{"compound": "Au6Bi3SbSn2", "space_group": "Amm2", "method": "PET-OMAD-S (machine-learned potential)", "energy of formation [eV/atom]": 0.0}
{"compound": "NaAg3S2", "space_group": "Fd-3m", "method": "BLYP", "remark": "doubtful: it includes the strain energy of another functional's geometry", "energy of formation [eV/atom]": -0.4}